Calculated properties

r2SCAN molecular dynamics predicts that one impact of a neutral 25 eV Ar atom on H-terminated Si(111) with 7.8 H per nm² replaced by F (at normal incidence onto a 0 K slab, aimed 0.1 Å from the highest Si, flight line 0.10 Å from F (1.6 Å above the top) and 0.10 Å from Si (at the top), depth below the top host atom, heights above it negative) (remark: one trajectory, not a mean) has a potential energy change at 342.7 fs of 10.89 eV and a potential energy change at 510.7 fs of 9.86 eV.

BEEF-vdW on rev-vdW-DF2 geometries gives an ordered monolayer of the silanetriol C12H28O3Si (O-H* + R-Si(OH)3 → O-Si(OH)2R* + H2O, R = dodecyl) on HfO₂(001) (monoclinic), hydroxylated, 7.6 bridging OH·nm⁻² (Γ = 3.79 molecules nm⁻², 1/cell) (remark: this kind of calculation missed its lab check; such changes were mostly too negative; the silanes aren't cross-linked) a work function shift ΔΦ on coating (vacuum-level step, excluding band bending) of -0.46 eV.

binary-encounter-Bethe (BEB) theory on Hartree-Fock orbitals with an ωB97M-V threshold gives gaseous AlFI (name: fluoroiodoaluminium) (remark: this method missed its lab check) a peak value of the total electron ionisation cross-section Q_ion of 8.84 Å².

HSE06 predicts that Li substituting for Y in monoclinic YAl₃N₄ [No. 8] (atomically ordered alloy) (remark: the host's gap may be too narrow; not converged with the cell's size) has a (+/0) donor level above the valence band of 1.15 eV, a (+/0) donor level below the conduction band of 2.58 eV, a (0/2-) transition level above the valence band of 1.97 eV and a (0/2-) transition level below the conduction band of 1.76 eV.

r2SCAN predicts that an O atom (bonded to 3 In; 3.05 Å from the defect) at interstitial H (charge +1; as a hydroxyl; nearest metals Ga at 2.4 Å, In at 2.6 Å, In at 2.7 Å, In at 3.4 Å and In at 3.6 Å) in amorphous In-Ga oxide (In:Ga = 3:1) (remark: such values missed their lab check; a learned potential made the glass) has a C_Q (e²qQ/h) of ¹⁷O of 4.49 MHz and an asymmetry parameter of the nuclear quadrupole interaction of 0.36.

r2SCAN gives an added O atom (bonded to 1 Al at 1.82 Å and 2 Hf at 2.00 to 2.13 Å; 1.8 Å into the amorphous HfO2 from the electrode's outer plane) at interstitial O (1.8 Å into the amorphous HfO2 from the electrode's outer plane) in a stack of amorphous HfO2 between Ti3AlC(001) electrodes (remark: one small model of the interface; the stack's own moments are left out) a net atomic charge of O from Bader analysis of the ground state of -1.53 e and a number of electrons gained by the core-ionized atom in bands within ~1 eV of EF of 0.00.

r2SCAN gives Ti-doped polar orthorhombic HfO₂ (Pca2₁) with Ti on 12.5% of cation sites (Hf₂₈Ti₄O₆₄ SQS (one configuration), (111) film strained biaxially by 0%, collective polarization reversal, anions crossing the cation planes, Pbcm-mediated) (remark: not checked against measurements) a switching barrier Eb of 150.6 meV per formula unit, a ΔE between final and initial polarization states, E_final − E_initial, with dopants kept on their original sites of 0.0 meV per formula unit and a ½ΔP on switching, c-axis component of 72.7 μC cm⁻².

G0W0@ωB97X-D3(BJ)//ωB97X-D3(BJ) predicts that gaseous GaH2F (name: fluorodihydridogallium) (remark: not checked against measurements) has an ionization energy of occupied level 2, counted from the highest, degenerate levels grouped of 13.8 eV, an ionization energy of occupied level 3, counted from the highest, degenerate levels grouped of 14.0 eV, an ionization energy of occupied level 4, counted from the highest, degenerate levels grouped of 14.3 eV, an ionization energy of occupied level 5, counted from the highest, degenerate levels grouped of 16.7 eV, an ionization energy of occupied level 6, counted from the highest, degenerate levels grouped of 27.4 eV and an ionization energy of occupied level 7, counted from the highest, degenerate levels grouped of 35.2 eV.

r2SCAN+rVV10 gives the band of the Si-N stretch of NH2 bonded to Si (2 modes per cell) at the reacting site after the step N-H* + Si(nPr)(OMe)3 → N-Si(nPr)(OMe)2* + MeOH on β-Si3N4(0001) with 6.0 NH2 and 6.0 NH per nm² (1.5 nm² cell) (remark: such values missed their lab check in r2SCAN+rVV10; the product may have lower forms) a lowest harmonic frequency in the band of 838 cm-1, a maximum harmonic wavenumber among the band's modes of 850 cm-1, a band position in the harmonic approximation with the electric vector perpendicular to the surface of 849 cm-1 and a harmonic frequency ω as probed by a surface-parallel IR field of 842 cm-1.

PBEsol on HSE06 geometries gives Ga on Al's site next to Mg on Al's site in alpha-Al2O3 [R-3c] (charge +2, spin 3/2, about C1 symmetry, nucleus: Ga with 6 O at 1.87 to 2.08 Å, part of the defect, 4.92 Å from the atom with the most spin) (remark: the sign means little, as η is near 1) a ⁶⁹Ga quadrupolar coupling constant CQ of 12.2 MHz.

RPBE ΔSCF on r2SCAN+rVV10 geometries gives a surface Co atom (bonded to H and 9 Co; level with the adsorbate-free surface's top heavy atom; one of 3 alike) beside reacted AlHMe2 (split into CH3Al (on Co), H (on Co) and CH3 (on Co)) on bare Co(0001) surface (adsorbed at a surface density of 1.19 × 10¹⁴ per cm²) (remark: its lab check passed, but had no case like this; its calibration, in a metal, may not carry over; other products may be lower; about the mean of a spin-split line) a Co 2p3/2 binding energy (referenced to the Fermi level, calibrated to one measured line) of 778.17 eV.

G0W0@ωB97X-D3(BJ)//ωB97X-D3(BJ) predicts that gaseous Cr(C6H6) (name: (benzene)chromium) (remark: not checked against measurements) has an ionization energy of occupied level 7, counted from the highest, degenerate levels grouped of 13.6 eV, an ionization energy of occupied level 8, counted from the highest, degenerate levels grouped of 15.3 eV, an ionization energy of occupied level 9, counted from the highest, degenerate levels grouped of 15.7 eV, an ionization energy of occupied level 10, counted from the highest, degenerate levels grouped of 16.5 eV, an ionization energy of occupied level 11, counted from the highest, degenerate levels grouped of 18.2 eV and an ionization energy of occupied level 12, counted from the highest, degenerate levels grouped of 20.4 eV.

TASK gives an N vacancy with added Cl near the interface of SiO₂ on the polar faces of GaN (Ga-face GaN(0001)/SiO₂, interface no. 1, 1.3 Å on the GaN side) (remark: one site in one model; shallow levels aren't counted) a stable defect charge at EF − EV = 0, with EV that of GaN of 2 e and a thermodynamically stable charge state at EF = E_CBM in GaN of 0.00 e.

HSE06 on r2SCAN geometries gives an O atom (bonded to 2 In and 1 Ga; 2.65 Å from the defect) at an O vacancy holding one H (charge +1; as H on metal; the missing O was bonded to 2 In and 2 Ga; nearest metals Ga at 1.6 Å, In at 2.2 Å, In at 2.3 Å, Ga at 2.6 Å and Ga at 3.6 Å) in amorphous In-Ga oxide (In:Ga = 1:1) (remark: such values missed their lab check; a learned potential made the glass) a C_Q (e²qQ/h) of ¹⁷O of 4.05 MHz.

r2SCAN gives an O atom (bonded to 1 In and 3 Zn; 2.78 Å from the defect) at an O vacancy holding one H (charge -1; as H on metal; the missing O was bonded to 1 In and 3 Zn; nearest metals Zn at 1.5 Å, Zn at 1.9 Å, In at 2.2 Å, Zn at 2.7 Å and Zn at 2.9 Å) in amorphous ternary oxide containing indium and zinc in a mole ratio of 1 to 3 (remark: such values missed their lab check; a learned potential made the glass; it may ionize in a larger cell; metals trap two of the electrons, and in HSE06 such forms are almost never as stable as charge +1) a C_Q (e²qQ/h) of ¹⁷O of -2.39 MHz and an asymmetry parameter of the nuclear quadrupole interaction of 0.62.

r2SCAN+rVV10//rev-vdW-DF2 predicts that cleavage of iodine from surface-bound SiFI₂, with SiFI and I both staying adsorbed, on Mo₅Si₃(110) terminated by silicon (remark: not checked against measurements) has a reaction energy for separately adsorbed reactants and products of -1.14 eV.

PBEsol gives adsorbed Zn cluster of size n = 2 on Al(111) (best structure from the search, no reaction with the substrate) (remark: the same calculation in r2SCAN+rVV10 missed its lab check) a per-atom dissociation energy of the supported cluster into isolated adatoms of 0.16 eV, an energy required to detach a single atom from the cluster onto the bare surface as an isolated adatom of 0.31 eV, an E/atom above the bulk metal of 0.47 eV and an Eb = (E_slab + n E_atom − E_cluster/slab)/n of 1.12 eV.

PBEsol on r2SCAN geometries predicts that Mn substituting for Si in hexagonal titanium silicon carbide [No. 194] has a local magnetic moment on Mn of 2.70 μB.

rev-vdW-DF2 predicts that the reaction Al(iPr-amd)(C2H5)* → Al(C2H5)* + iPr-amd* on Al/Cu-terminated θ-CuAl2(101) (iPr-amd: N,N'-diisopropylacetamidinate) (remark: this method missed its lab check; a much lower path may exist; DFT didn't follow the whole path) has a reaction barrier measured from the adsorbed reactant of 1.21 eV.

r2SCAN gives an In atom (with a share of the trapped electrons; neighbours O at 2.15, 2.18, 2.22 and 2.24 Å; nearest metal Zn at 2.84 Å; 1.71 Å from the defect) at an O vacancy (charge 0; the missing O was bonded to 1 In, 1 Ga and 2 Zn; nearest metals Zn at 1.7 Å, In at 1.7 Å, Zn at 1.8 Å, Ga at 2.4 Å and Ga at 3.6 Å) in amorphous phase of In-Ga-Zn-O with 1:4:1 cation stoichiometry (remark: a learned potential made the glass) a gain ΔNs in sphere-integrated s-state occupation, referenced to the same atom in the defect-free system of 0.10.

HSE06 gives Ag on As's site in monoclinic As2Se3 [P21/c] (on the 4e site with 3 Se neighbours at a mean 2.42 Å) a nearest-neighbor Ag-Se distance (charge state +2) of 2.60 Å, a Δr(Ag) from the lattice site, q = +2 of 2.07 Å, a nearest-neighbor Ag-Se distance (charge state 0) of 2.61 Å, a Δr(Ag) from the lattice site, q = 0 of 1.12 Å, a nearest-neighbor Ag-Se distance (charge state -2) of 2.57 Å and a Δr(Ag) from the lattice site, q = -2 of 0.17 Å.

PBEsol on HSE06 geometries gives Mn on La's site in hexagonal La2O3 [P-3m1] (charge 0, spin 2, about C1 symmetry, nucleus: O with 3 La at 2.28 to 2.34 Å, 3.15 Å from the atom with the most spin) a ¹⁷O A_iso of -1.80 MHz, an anisotropic ¹⁷O hyperfine coupling constant b (A∥ = a + 2b) of -0.87 MHz, an oxygen-17 quadrupole coupling constant (QCC) of 1.12 MHz and an integrated spin magnetization in the atom's Voronoi volume of 0.021 electrons.

binary-encounter-Bethe (BEB) theory on G0W0 levels//ωB97X-D3(BJ) predicts that gaseous GeMeCl2 (name: dichloro(methyl)germanium) (remark: not checked against measurements) has a total electron impact ionisation cross-section at 70 eV of 13.6 Å², a total electron impact ionisation cross-section at 100 eV of 12.8 Å², a total electron impact ionisation cross-section at 200 eV of 9.75 Å², a total electron impact ionisation cross-section at 500 eV of 5.51 Å² and a total electron impact ionisation cross-section at 1000 eV of 3.29 Å².

optB88-vdW on rev-vdW-DF2 geometries predicts that an ordered monolayer of the phosphonic acid C12H11O3P (R-PO(OH)2 → RPO3H* + H*, R = biphenyl-4-yl, H* on a surface anion) on unmodified AlN (10-10) surface (Γ = 4.32 molecules nm⁻², 2/cell) (remark: not checked against measurements; protons moved, so the layer isn't quite the equation's product; the molecules pull a cation off the surface, and may etch it) has an average reaction energy per adsorbate (uncoated surface and gas as reference, negative = favourable) of -6.60 eV.

harmonic transition-state theory on rev-vdW-DF2 predicts that SiFI₃(ads) → SiI₃(ads) + F(ads) on HfSi(210) (Si termination, b < c < a setting) (remark: this method missed its lab check on barriers; it probably has a faster way to split) has a log10 of the reaction probability per gas-surface collision at 300 °C of 0.0.

r2SCAN gives an O vacancy holding one H in amorphous In-Sn-Zn oxide (In:Sn:Zn = 4:1:1) (charge -1, with H bonded to Sn at 1.77 Å, Zn at 2.07 Å, and 2.62 Å from the nearest O) (remark: a learned potential made the glass; this method's wavenumbers just missed their lab check) a harmonic ν_max of H of 1656 cm-1 and a net atomic charge of H from Bader analysis of -0.41 e.

binary-encounter-Bethe (BEB) theory on G0W0 levels//ωB97X-D3(BJ) gives gaseous CoCp(PF3) (name: (cyclopentadienyl)(trifluorophosphine)cobalt) (remark: not checked against measurements) a peak value of the total electron ionisation cross-section Q_ion of 21.5 Å² and an electron ionization (EI) cross-section peak energy of 92 eV.

r2SCAN predicts that In_As near the HfO₂/InAs(001) interface with In termination of the InAs (5.0 Å into the InAs from interface 2, the lower cation-terminated (001) face of InAs against HfO2, at a site bonded to 4 In) (remark: one site in one model; one charge is only metastable; the same calculation in HSE06 missed its lab check) has an ε(+2/+1) − E_VBM, InAs of -0.27 eV, an ε(+1/0) − E_VBM, InAs of 0.01 eV, an ε(0/-1) − E_VBM, InAs of 0.29 eV and an ε(-1/-2) − E_VBM, InAs of 0.62 eV.

r2SCAN+rVV10 predicts that layered hexagonal (held flat) GaN with Mg on 8.33% of the cation sites and Si on 8.33% of the cation sites (clamped to the wurtzite phase's (0001) plane at 0% biaxial strain, one quasi-random Ga40Mg4Si4N48 cell) has an effective number of nearest neighbors of Ga of 3.2, a mean bond distance of Ga to its bonded neighbours of 1.854 Å, an effective number of nearest neighbors of Mg of 3.5, a mean bond distance of Mg to its bonded neighbours of 1.954 Å, an effective number of nearest neighbors of Si of 3.4 and a mean bond distance of Si to its bonded neighbours of 1.732 Å.

r2SCAN+rVV10 predicts that the reaction Si-O + NH3 → Si-NH2 + H-O of one molecule with one Si-O bond in Si₃₀B₈O₇₂ model of borosilicate glass with four B for every 15 Si (scission of a representative 1.61 Å bond, with 4 O around the attacked silicon and 2 Si subtending 148° at the leaving oxygen) (remark: the glass is a bond-switching model) has a ΔZPE of the pre-reaction complex (vs. free molecule + bare glass) of 0.03 eV, a zero-point energy correction to the transition-state energy relative to the free gas and the empty glass of 0.05 eV and a ZPE correction to the reaction energy (from the gas-phase molecule and pristine glass) of 0.09 eV.

r2SCAN predicts that a complex of S on a lattice site and interstitial O in germanium-I (experimental lattice parameters, charge state +2, Cs symmetry) has a ⟨d(O–Ge)⟩ (defect O, 2 neighbors, 64-site cell, 1 k-point) of 1.769 Å, a ⟨d(S–Ge)⟩ (defect S, 2 neighbors, 64-site cell, 1 k-point) of 2.417 Å and a net μ_spin of 0 μB.

HSE06 (partly with r2SCAN force constants) + T-matrix and Boltzmann transport predicts that interstitial Na in cubic carbon [No. 227] (-1 charge state, excluding phonon scattering by free carriers) (remark: the same calculation in r2SCAN missed its lab check on dopants that give free carriers; rough, as it's largely extrapolated to long waves; from a small supercell, whose images affect the defect strongly) has a lattice thermal conductivity κL (300 K, 1e21 defects/cm³) of 208 W m-1 K-1.